Simulation summary

Rb2CaZnF6 (space group Fm-3m), S on the F site, substitution level 1/24 by HSE => computed max. energy gap near E_F 4.253 eV, computed HOMO-LUMO energy gap ΔE_HL 1.587 eV, net spin magnetisation per cell 1 μ_B, max. atomic spin moment m_s 0.525 μ_B
Hf5TiN5 (space group C2/m), (100) surface, 14.1 Å film by SCAN+rVV10 (remark: doubtful: it includes the strain energy of another functional's geometry) => surface energy per unit area 3.28 J m⁻²
PdAu3 (space group Pmm2), neutral Pd vacancy, 32-atom cell by r2SCAN+D3(BJ) => electronic density of states near the Fermi level (within about 0.4 eV) 0.325 states/eV per atom
Hg2Mo2O7 (space group P2/c), Nb on the Mo site, substitution level 1/8 by r²SCAN => average distance from the dopant site to its 4 nearest neighbors 1.911 Å
tetragonal zircon BiVO4 (space group I41/amd), Ni on the Bi site, substitution level 1/8 by r²SCAN (remark: doubtful: the result may have an error that comes from the set-up or the analysis) => average distance from the dopant site to its 8 nearest neighbors 2.402 Å
YSc4In2N7 (space group C2/m), Lu on the Sc site (site 1 of 2), 25% Lu doping by DD-r2SCANH => computed max. energy gap near E_F 2.036 eV, computed HOMO-LUMO energy gap ΔE_HL 2.036 eV
WAl, (001)-oriented slab, film thickness ~11 Å by HSE => computed energy gap 0.00 eV
C15 ZrMo2 (space group Fd-3m) by LAK => electronic density of states near the Fermi level (within about 0.4 eV) 0.544 states/eV per atom
Ga3TeSeS (space group Cm) by r2SCAN+D3(BJ) => mean atomic volume 25.7 Å3/atom
Ba4In2O (space group I41/amd) by SevenNet-0 (machine-learned potential) (remark: doubtful: it relaxed to a cell whose proportions differ from the given one's by over 8%) => mean atomic volume 35.3 Å3/atom
Ba2SbSnP (space group P21/m), (100) surface, 7.4 Å thick by GW (G0W0@r2SCAN) => computed E_g (direct) 1.581 eV
Sr3SSe2 (space group P-3m1), (11-20) surface, 4.3 Å film by PET-OMat-S+D3(BJ) (machine-learned potential) => surface energy per unit area 0.80 J m⁻²